According to DFT-PBEsol, Li4Cs2Br5Cl (No. 121) ([100], [001] shear strain component = +3.6%) has a minimum optical phonon frequency ω_min at the Γ point (imaginary modes negative) of 45.33 1/cm, an average high-frequency dielectric constant of 2.978 and an orientationally averaged refractive index in the long-wavelength limit of 1.726.
According to PET-OMat-S+D3(BJ) (machine-learned potential), BI3 (triiodoborane) (No. 176) (under 4 GPa) has a minimum optical phonon frequency ω_min at the Γ point (imaginary modes negative) of 30.30 1/cm.
At the DFT-HSE06 level, Pb4CGe3 (No. 38) shows a minimum optical phonon frequency ω_min at the Γ point (imaginary modes negative) of 26.53 1/cm.
According to DFT-r2SCAN, InPd2Sr (No. 194) has a minimum optical phonon frequency ω_min at the Γ point (imaginary modes negative) of 37.10 1/cm.
At the DFT-r2SCAN level, ScGe (scandium monogermanide) (No. 63) ([001], [100] shear strain component = +4.5%) shows a minimum optical phonon frequency ω_min at the Γ point (imaginary modes negative) of 114.7 1/cm.
According to DFT-r2SCAN, In2Cd2Zn3S8 (No. 22) (-1.2% equibiaxial strain in (001)) has a minimum optical phonon frequency ω_min at the Γ point (imaginary modes negative) of 40.83 1/cm.
According to DFT-PBEsol, SnSi3 (No. 164) (under 4.5 GPa) has a minimum optical phonon frequency ω_min at the Γ point (imaginary modes negative) of 43.76 1/cm, an average lattice thermal conductivity at room temperature of 29.38 W/(m·K), an in-plane (⊥ c) lattice thermal conductivity at room temperature of 34.93 W/(m·K), a κ_L along the c axis at room temperature of 18.28 W/(m·K) and a mean κ_lat of the monoisotopic crystal at room temperature of 31.49 W/(m·K).
According to DFT-PBEsol, AlGaZnS2O2 (No. 5) (-2% equibiaxial strain in (001)) has a minimum optical phonon frequency ω_min at the Γ point (imaginary modes negative) of 101.9 1/cm.
According to SevenNet-l3i5 (machine-learned potential), FeRh3Al2 (P4/mmm) (+3% uniaxial strain along [100], other dimensions held) has a minimum optical phonon frequency ω_min at the Γ point (imaginary modes negative) of 75.68 1/cm.
According to DFT (LDA), B1 lead monosulfide ([110], [001] shear strain component = +1.5%) has a minimum optical phonon frequency ω_min at the Γ point (imaginary modes negative) of 72.81 1/cm.
According to rVV10, gamma-nitrogen (N) (under 1 GPa) has a minimum optical phonon frequency ω_min at the Γ point (imaginary modes negative) of 62.63 1/cm.
At the DFT-r2SCAN level, Cu3Ta (No. 221) (in the unit cell of TaCo3) shows a minimum optical phonon frequency ω_min at the Γ point (imaginary modes negative) of 145.5 1/cm.